Calculated properties

Li3Tl (Pm-3m) by r2SCAN → formation energy -0.21 eV/atom
lutetium neptunium fluoride LuNpF8 (P422, #89) by r2SCAN (remark: the magnetic order is undecided) → largest atomic moment 1.79 μB, magnetisation 0.19 T, lead of parallel spins over the best other order 0.0 meV per magnetic atom
rock-salt BaO by r2SCAN+rVV10 → density 6.06 g/cm³, cohesive energy 5.37 eV/atom [experiment: density 5.992 g/cm³ (rock salt, 298 K, X-ray density), cohesive energy 233.3 kcal/mol (experimental atomization energy per formula unit)]
potassium manganese fluoride K2MnF4 (I4/mmm, #139) by r2SCAN+U → theoretical least direct gap 3.92 eV
Pt2ZnAl (P4/mmm) by r2SCAN → shear modulus 76 GPa, Young's modulus 203 GPa
RbSbTe2 (R-3m, #166) by r2SCAN+rVV10 → volume 36.8 Å³/atom
Ba3LaCu3NiO8 (C2/c, #15) by r2SCAN → density 6.41 g/cm³, energy above competing phases 52 meV/atom, cohesive energy 5.11 eV/atom
U2OSe2 (Pnma, #62) by r2SCAN+rVV10 → volume 23.2 Å³/atom
copper nickel sulfide CuNiS6 (P2/m, #10) by r2SCAN+rVV10 → density 3.80 g/cm³, cohesive energy 3.62 eV/atom, states at Fermi level 0.371 per eV per atom
Pb2InIBr4 (I4/mcm) by r2SCAN+rVV10 → formation energy -0.88 eV/atom
cesium mercury sulfide Cs2Hg6S7 (P42nm, #102) by HSEsol → theoretical least direct gap 1.43 eV, theoretical band gap with spin-orbit coupling 1.42 eV, density 6.97 g/cm³, energy above competing phases -10 meV/atom [experiment: band gap 1.63 eV (single crystal, direct, undoped), band gap 1.63 eV (tetragonal), density 6.94 g/cm³ (tetragonal, calculated from X-ray cell)]
Ti-Ag compound Ti2Ag3 (I4/mmm, #139), ISPIN = 1 by r2SCAN → bulk modulus 110 GPa
vacancy-ordered double perovskite Rb2TiCl6 by HSE06 → theoretical band gap 3.45 eV
Si3AsP2 (P-62m, #189) by r2SCAN+rVV10 → magnetic moment 0.00 μB/atom
W5Ge3 (I4/mcm) by r2SCAN → density 15.62 g/cm³, energy above competing phases 225 meV/atom, cohesive energy 6.21 eV/atom, states at Fermi level 0.50 per eV per atom
ZnN2H4Te (P21) by PBE → density 3.31 g/cm³, energy above competing phases 137 meV/atom, cohesive energy 3.09 eV/atom